Simulation summary

[DFT (PBEsol)] Ag₄CdGe₂S₇ (Cc, No. 9), Bi substituting for Ge (site 1 of 2), 1 in 4: substitution energy = 1.17 eV